bare (111)-oriented aluminum surface, ordered monolayer of the thiol C12H26S (R-SH → RS* + ½ H2, R = dodecyl), Γ = 4.84 molecules nm⁻², 1/cell by optB88-vdW on rev-vdW-DF2 geometries (remark: this kind of calculation missed its lab check; such changes were mostly too negative; noisy by about 0.05 eV; a thicker slab binds a little more weakly) → work function difference (coated minus uncoated) -0.79 eV
bare AlN(10-10), ordered monolayer of the sulfonic acid C4H10O3S (R-SO3H → RSO3* + H*, R = butyl, H* on a surface anion), 3.24 molecules per nm², 1 per cell by rev-vdW-DF2 (remark: this kind of calculation missed its lab check; such changes were mostly too negative) → work function change upon coating (vacuum level shift, no band bending) -0.71 eV